Formula & Symmetry & System & Method & Remark & Result \\
\hline
Sr$_2$Ni$_3$IrGe$_4$ & P$\bar{4}$m2 & - & DFT (r2SCAN) & - & modulus of the iridium nuclear quadrupole coupling e²Qq/h 12.5 MHz; highest pure quadrupole resonance frequency of iridium 6.23 MHz \\
GaCrV$_3$Se$_8$ & R3m & - & r2SCAN + SOC & - & anisotropy constant K -0.22 MJ/m³; E$_{MAE}$ -0.096 meV per magnetic atom \\
MnIn$_2$Se$_3$S & P1 & - & r2SCAN+rVV10 & - & r.m.s. amplitude of vibration of manganese parallel to the a axis at 298 K 0.126 Å; RMS atomic displacement (Mn, b axis, 298 K) 0.123 Å; root-mean-square displacement of manganese along the c axis at 298 K 0.128 Å; r.m.s. amplitude of vibration of indium parallel to the a axis at 298 K 0.124 Å; RMS atomic displacement (In, b axis, 298 K) 0.125 Å; root-mean-square displacement of indium along the c axis at 298 K 0.119 Å \\
IrCuSn$_4$ & I4$_1$/amd & 193Ir Mössbauer spectrum & DFT (r2SCAN) & - & Ir quadrupole splitting -0.21 mm/s; electric field gradient V$_{zz}$ at Ir -1.35 ×10²¹ V/m²; η of the EFG at Ir 0.00 \\
4H-Ge & - & - & r2SCAN + SOC & The undoped crystal's own electrons and holes change the coefficient by 10 μV/K or more up to 10¹⁸ per cm³ at 300 K, up to 10¹⁹ at 600 K and up to 10²⁰ at 900 K, and the second set's often at heavier doping and lower temperature too. Those values, of which some even have their sign reversed, hang on the gap, and on giving electrons and holes the same relaxation time. r2SCAN usually makes a gap too narrow. HSE06 gives these bands a gap of 0.53 eV & intrinsic Seebeck coefficient along the c axis at 600 K -4 μV K⁻¹ \\
alpha-Zn$_2$V$_2$O$_7$ & - & silicon dopant on a vanadium site, at the chemical potential limit most favorable to the defect & r2SCAN with HSE06 band edges & - & defect formation energy of the +2 charge state for E$_F$ at the valence band edge 0.81 eV; defect formation energy of the 0 charge state for E$_F$ at the valence band edge 2.14 eV; defect formation energy of the -1 charge state for E$_F$ at the valence band edge 3.32 eV \\
CaIr(BO3)2 & R-3 & - & DFT (r2SCAN) & - & electric field gradient V$_{zz}$ at Ir 39.8 ×10²¹ V/m²; η of the EFG at Ir 0.13 \\
RbC$_6$O$_2$Br$_4$ & P2$_1$2$_1$2$_1$ & - & DFT (r2SCAN) & - & formation energy relative to the convex hull 343 meV per atom; E$_{coh}$ per atom 4.72 eV/atom \\
AuSbCl$_6$ & P$\bar{1}$ & 197Au Mössbauer spectrum & r2SCAN+rVV10 & - & Au quadrupole splitting -3.29 mm/s; electric field gradient V$_{zz}$ at Au -31.0 ×10²¹ V/m²; η of the EFG at Au 0.10 \\
Sr$_5$In$_2$N$_4$ & Cmce & - & DFT (r2SCAN) & - & cell volume per atom 22 A^3/atom \\
MgPtZn$_{11}$ & C2/m & - & DFT (r2SCAN) & - & electric field gradient V$_{zz}$ at Pt 7.87 ×10²¹ V/m²; η of the EFG at Pt 0.24 \\
RbNaAgP & P2$_1$/m & - & r2SCAN+rVV10 shifted to the HSE06 gap & - & absorption coefficient at 589 nm from direct transitions 13 per μm \\
VCo$_2$Ga$_3$ & P4/mmm & - & r2SCAN + SOC & - & anisotropy constant K 0.41 MJ/m³; E$_{MAE}$ 0.065 meV per magnetic atom \\
MgCrV$_3$S$_8$ & R3m & - & r2SCAN + SOC & - & anisotropy constant K -0.057 MJ/m³; E$_{MAE}$ -0.021 meV per magnetic atom \\
Rb$_6$Co$_3$Cl$_{14}$ & P1 & - & hybrid DFT (HSE06) & - & largest sphere-integrated Co moment magnitude 3.07 μB; largest sphere-integrated Cl moment magnitude 0.18 μB \\
Fe$_2$CoAuN & P4/mmm & - & DFT (r2SCAN) & - & electric field gradient V$_{zz}$ at Au -3.48 ×10²¹ V/m²; η of the EFG at Au 0.00; modulus of the gold nuclear quadrupole coupling e²Qq/h 46.1 MHz; highest pure quadrupole resonance frequency of gold 23.0 MHz; electric field gradient V$_{zz}$ at N 0.27 ×10²¹ V/m² \\